{"compound": "4H-zinc sulphide", "space_group": "P6_3mc, hexagonal", "method": "r²SCAN", "formation energy from the elements [eV per atom]": -1.0, "measured": "ZnS (zincblende, F-43m): formation enthalpy -1.068 eV/atom (298.15 K)"}
{"compound": "orthorhombic MoScO4", "space_group": "Pbcn, orthorhombic", "method": "r²SCAN+U", "D_calc [g/cc]": 4.92, "ΔE vs. competing phases [meV/atom]": 37}
{"compound": "RbPO3", "space_group": "Pnma", "method": "HSE", "net spin moment [μB/atom]": 0.0}
{"compound": "KAuCd2", "space_group": "R3m", "method": "vdW-DF3-opt2", "net spin moment [μB/atom]": 0.0}